{"formula": "zinc-blende GaAs", "sg": "F-43m", "case": "Ga on As's site next to Mg on Ga's site, charge +3, atom: Ga with 3 As at 2.40 to 2.49 Å and 1 Mg at 2.77 Å, 2.7 Å from the defect", "xc": "r2SCAN ΔSCF", "remark": "such values missed their lab check, which had only other elements; one k-point can split like atoms by about 0.3 eV", "initial-state Ga 2p binding-energy shift with respect to the pristine crystal [eV]": 0.90}